First-principles data

Q: What does r2SCAN+rVV10 give for the Ti_Mo-V_S defect pair in a free-standing 2H-MoS₂ monolayer (remark: not checked against measurements)?
A: The binding energy E_b (neutral pair from neutral constituents, positive means attraction) is 0.48 eV.

Q: What does r2SCAN+rVV10 give for WCl5 adsorbed on a full inhibitor layer of butanethiol (bound by BuSH → C4H9* + S* + ½ H2; 2.7 per nm²), less one molecule per cell, on bare W(110) surface (1.48 nm² surface unit cell) (remark: not checked against measurements)?
A: The molecular adsorption energy (negative if bound) is -4.96 eV.

Task: estimate the HISS result for a C dangling bond back-bonded to three Si atoms near the interface of SiO₂ on the polar faces of 4H-SiC (model 2) (1.0 Å from the SiO₂/4H-SiC(000-1) C-face interface (interface 2), on the 4H-SiC side) (remark: one site in one model; one charge is only metastable; the same calculation in HSE06 failed its lab check).
Answer: (+1/0) charge transition level above the VBM of 4H-SiC -0.24 eV

Q: What does PBEsol on HSE06 geometries give for Li on Ga's site in wurtzite GaN (space group P63mc) (charge 0, spin 1, about Cs symmetry, nucleus: Ga with 4 N at 1.92 to 1.96 Å, 1.96 Å from the atom with the most spin, mean of 3 alike)?
A: The ⁶⁹Ga quadrupole coupling constant is 11.5 MHz and the spin-up minus spin-down electron count in the atom's Voronoi cell is -0.001 electrons.